Simulation summary

Mo(110) with one threefold-site O atom per two top-layer Mo atoms (2×1 periodicity), surface Mo atom (bonded to 2 O and 10 Mo, and to Cl of the adsorbate; 1.1 Å below the adsorbate-free surface's top heavy atom) beside adsorbed atomic Cl, coverage 0.89 per nm²
functional: r2SCAN on r2SCAN+rVV10 geometries
ground-state Bader charge of Mo: 0.73 e
Bader atomic charge q(Mo) in the core-hole final state, hole charge counted: 0.27 e